DFT-HSE06 gives the V(O)–La(Zr) pair in HfZrO4 (hafnium zirconate) (Pc, monoclinic) (O site, CN = 1 Hf + 2 Zr, ⟨d⟩ = 2.11 Å, M = 1 μB (q = +2) and 0 μB (q = +1)) (remark: the host also self-traps holes; from an extrapolated curve; such barriers missed their lab check, and real ones can be far lower) a nonradiative hole capture barrier in the Marcus approximation, charge state +1 before capture of 0.13 eV. DFT-r2SCAN gives a Zn atom (bonded to 4 O; 3.39 Å from the defect) at an O vacancy holding one H (charge -1; as H on metal; the missing O was bonded to 2 In and 1 Zn; nearest metals Zn at 1.9 Å, In at 2.1 Å, In at 2.2 Å, Zn at 2.6 Å and Zn at 2.9 Å) in amorphous indium-zinc oxide (1:3 In:Zn) (remark: such values missed their lab check; a learned potential made the glass; it may ionize in a larger cell; metals trap two of the electrons, and in HSE06 such forms are almost never as stable as charge +1) a C_Q(⁶⁷Zn) of 10.7 MHz and an electric-field-gradient (EFG) asymmetry η of 0.88. HISS gives a Si vacancy near the interface of pseudomorphic Ge on Si(001) (4.8 Å into the Si from interface 1, at a site bonded to 4 Si) (remark: one site in one model; one charge is only metastable; the same calculation in HSE06 missed its lab check) a thermodynamic transition level ε(0/-1) relative to the Ge valence band maximum of -0.12 eV. DFT-r2SCAN predicts that a Ga atom (with a share of the trapped electrons; neighbours O at 1.91, 1.96 and 2.01 Å; nearest metal In at 2.78 Å; 1.56 Å from the defect) at an O vacancy with one H 2.2 Å away (charge -1; as H on metal; the missing O was bonded to 3 In and 1 Ga; the metals nearest to the vacant site are Ga at 1.6 Å, In at 2.2 Å, In at 2.5 Å, In at 2.5 Å and Ga at 3.4 Å) in amorphous 2:1:2 indium-gallium-zinc oxide (remark: not checked against measurements; a learned potential made the glass; it may ionize in a larger cell; metals trap two of the electrons, and in HSE06 such forms are almost never as stable as charge +1; without the cell's charged background, about 0.2 eV higher per unit of positive charge; with the core hole its sign may differ) has an initial-state ΔBE(Ga 1s) vs. the Ga mean in the defect-free film of 0.28 eV and a ΔEB(Ga 1s, initial state) with respect to the same site in the defect-free cell of 0.03 eV. DFT-r2SCAN predicts that an O atom (bonded to 2 Ga and 2 Zn; 3.79 Å from the defect) at an O vacancy holding two H (charge +2; as one H on metal and a hydroxyl; the missing O was bonded to 3 Ga and 1 Zn; nearest metals Ga at 1.8 Å, Ga at 2.0 Å, Ga at 2.4 Å, Zn at 2.7 Å and Ga at 3.5 Å) in amorphous 1:4:1 indium-gallium-zinc oxide (remark: such values missed their lab check; a learned potential made the glass) has a NQCC C_Q for ¹⁷O of -2.25 MHz and an electric-field-gradient (EFG) asymmetry η of 0.77. binary-encounter-Bethe (BEB) theory on G0W0 levels//ωB97X-D3(BJ) predicts that gaseous PH2(iPr) (name: isopropylphosphine) (remark: not checked against measurements) has a total electron ionization cross section at 70 eV of 13.5 Å², a total electron ionization cross section at 100 eV of 12.9 Å², a total electron ionization cross section at 200 eV of 9.89 Å², a total electron ionization cross section at 500 eV of 5.64 Å² and a total electron ionization cross section at 1000 eV of 3.38 Å². DFT-r2SCAN gives the Si(Ga)–Mg(Ga) pair in α-gallium mononitride (defect charge of 0) a Bader charge of one Ga atom 3.6 Å from the defect center of 1.61 e and a mean QTAIM charge q(Ga) of 2 atoms 4.2 Å from the centre of the defect of 1.61 e. r2SCAN ΔSCF on r2SCAN+rVV10 geometries gives an N atom (in C6H18N3Ti; bonded to 2 C and Ti, and to Zr of the surface; one of 2 alike) of the adsorbed product of the step O-H* + Ti(NMe2)4 → O-Ti(NMe2)3* + HNMe2 on hydroxylated m-ZrO2(-111) slab with 4.5 bridge-bonded OH per nm² of surface (θ = 0.75 nm⁻²) (remark: its lab check passed, but had no case like this; the product may have lower forms) a N 1s core-level binding energy (CLBE, from the surface's pre-adsorption vacuum level, aligned to one measured peak) of 402.55 eV.